Computed values

Formula  Space group  System  Method  Remark  Result
gaseous trichloro(methyl)silane (SiMeCl3)  -  Si atom (bonded to C and 3 Cl), isolated gas-phase molecule  all-electron r2SCAN ΔSCF on r2SCAN+rVV10 geometries  -  Si 2p3/2 XPS peak shift in binding energy, referenced to Si with 4 bonded H neighbours in SiH$_4$ vapour 1.87 eV
monoclinic IGZO (InGaZnO$_4$)  P2/m  O vacancy, Ga and Zn ordered in rows, charge +1, spin 1/2, on the O site with 3 In and 1 Zn at a mean 2.12 Å, about Cs symmetry, nucleus: Ga with 5 O at 1.86 to 2.13 Å, 3.59 Å from the atom with the most spin, mean of 2 alike  HSE06  this charge is never the stable one  ⁶⁹Ga nuclear quadrupole coupling eQV_zz/h 15.0 MHz; asymmetry parameter η 0.07; net unpaired spin inside the atomic Voronoi polyhedron 0.005 electrons; local s-channel spin population (PAW-sphere projection) 0.003 electrons; l = 1 component of the spin population in the atom's PAW sphere 0.001 electrons; integrated d spin density inside the atomic PAW sphere 0.001 electrons
CH$_3$CH$_2$OH/Rh(111) precovered with hfac at a density of 1.3 nm⁻²  -  1.57 nm² cell, hfac: hexafluoroacetylacetonate  r2SCAN+rVV10//rev-vdW-DF2  the same calculation in rev-vdW-DF2 missed its lab check on clean surfaces; the slab's lower magnetic state isn't used  E$_{ad}$ (negative = bound) -1.44 eV
clean Ru(0001)  -  band of the symmetric Ru-O stretch of O bonded to C and three Ru (mixed with the motion of the slab's own bonds; skeletal bend at Ru bonded to O and 9 Ru; one mode per cell) at the reacting site before the step OMe* → H2C=O* + H* (earlier: OMe is adsorbed alone), lateral cell size 1.0 nm²  PBEsol  such values missed their lab check in r2SCAN+rVV10  harm. freq. 335 cm⁻¹
β-gallium(III) oxide  C2/m  Fe–Sn complex ($\mathrm{Fe_{Ga}}$–$\mathrm{Sn_{Ga}}$), charge +1, spin 5/2, on the Ga site with 6 O at a mean 2.00 Å and the Ga site with 6 O at a mean 2.00 Å, about C1 symmetry, nucleus: Sn with 6 O at 2.01 to 2.10 Å, part of the defect, 3.19 Å from the atom with the most spin  r2SCAN on HSE06 geometries  the isotropic part lacks core polarization  isotropic component of the tin-119 hyperfine tensor 2.25 MHz; ¹¹⁹Sn dipolar hyperfine coupling T (A∥ = a$_{iso}$ + 2T) -0.76 MHz
N(CH$_3$)$_2$-precovered (3.7 nm⁻²), Si-terminated Mo$_3$Si(110) with adsorbed MoCl$_4$  -  simulation cell of 1.35 nm² in the surface plane  rev-vdW-DF2  the layer rearranges into a higher form than its reference, and a lower one may exist; the search may have missed a lower arrangement of the layer  nearest-neighbour Mo_ads–Si_surf distance 2.68 angstrom; shortest molybdenum-molybdenum bond from adsorbate to surface 2.71 angstrom; nearest-neighbour Cl_ads–Si_surf distance 2.32 angstrom; nearest-neighbour Cl_ads–Mo_surf distance 2.52 angstrom; longest Mo-Cl bond length in the adsorbate 2.47 angstrom
monoclinic ScAl$_7$N$_8$  Cm  Ba substitutional on Al, ordered-alloy cell, site 2a, N coordination number 4, mean interatomic distance to these N atoms 1.91 Å  HSE06  a lower state may be missing; not checked against measurements  emission FWHM at 300 K for electron capture in charge state 0 0.60 eV
AlN(10-10), with one NH2 on each top Al and one H on each top N  -  Al atom (in CH6AlN2; bonded to N and C, and to 2 N of the surface) of the adsorbed product of the step N-AlMe2* + N2H4 → N-AlMe(NHNH2)* + CH4 (earlier: AlMe3 monomer binds at N-H and loses Me as CH4), coverage 1.08 per nm²  HSE06 ΔSCF on r2SCAN+rVV10 geometries  not checked against measurements; the product may have lower forms  XPS chemical shift of Al 2p3/2 with respect to Al bound to 3 C in gaseous trimethylaluminium -2.07 eV
reaction Ni(Me-amd)2* → Ni(Me-amd)* + Me-amd* on Al/Ni-terminated NiAl(110) precovered with 7.3 CH3 per nm²  -  1.64 nm² cell, Me-amd: N,N'-dimethylacetamidinate  harmonic transition-state theory on rev-vdW-DF2  this method missed its lab check on clean surfaces' barriers; any barrier to entering the layer is left out; may be too fast, as any rise to the separated fragments isn't counted  log10 of the reactive sticking coefficient at 300 °C, neglecting site blocking by the layer -3.6
F at the Σ5 (310)[001] symmetric tilt grain boundary in fcc Al  -  one solute atom per 1.01 nm²  RPBE  only its sign in r2SCAN was checked against measurements  Rice-Wang ΔW$_{sep}$ per solute, no solute migration to a better surface site after cleavage (< 0 embrittling) -1.22 eV
bare TiN(100)  -  reaction TiCl4 → TiCl3* + Cl* (dissociative adsorption), 1.16 nm² cell  RPBE//r2SCAN+rVV10  r2SCAN+rVV10 missed its lab check on barriers; a structure isn't fully relaxed  energy barrier measured from the adsorbed state 1.14 eV; E$_{TS}$ − E(separated reactants) -0.94 eV; barrier for the reverse reaction 0.25 eV
hydroxylated α-Al$_2$O$_3$(0001) with a bridging OH density of 15.3 nm⁻²  -  band of the symmetric Si-C stretch of CH3 bonded to Si (one mode per cell) at the reacting site after the step O-H* + SiMe2(NMe2)2 → O-SiMe2(NMe2)* + HNMe2, lateral cell size 1.4 nm²  PBEsol  the product may have lower forms  bond length averaged over the stretching bonds 1.877 angstrom